Calculated properties

When Zr₂Ta₂Mn₃ [P6/mmm, No. 191] is calculated with DFT (r2SCAN), the K0 is 122 GPa.
We ran r²SCAN+U on Zn₅Fe₁₈O₃₂ [I4̄, No. 82] and found that its K0 is 164 GPa.
When Zr₂Fe₁₇ [P6₃/mmc, No. 194] is calculated with DFT (r2SCAN), the K0 is 155 GPa.
We ran r²SCAN+rVV10 on BiSbSe₃ [R3m, No. 160] and found that its K0 is 34 GPa.
When Li2Pd5Te [I4/mmm] is calculated with DFT (r2SCAN), the K0 is 122 GPa.
We ran DFT (r2SCAN) on Y₂CoRu₂ [Cmce, No. 64] and found that its K0 is 116 GPa.
When La₄SbO₄I [C2/m, No. 12] is calculated with DFT (r2SCAN), the K0 is 66 GPa.
When KLiMn₅Cu₂As₅ [P4/nmm, No. 129] is calculated with DFT (r2SCAN), the K0 is 41 GPa.
When Hf₂Mn₃Fe [R3̄m, No. 166] is calculated with DFT (r2SCAN), the K0 is 106 GPa.
We ran r²SCAN+rVV10 on NiCoMnMo₄B₇N₇Se₂S₆Cl₆ [P3̄, No. 147] and found that its K0 is 61 GPa.
We ran r²SCAN+U on ZnNi₄O₅ [C2/m, No. 12] and found that its K0 is 209 GPa.
We ran DFT (r2SCAN) on PaMn₂Ga₂ [I4/mmm, No. 139] and found that its K0 is 99 GPa.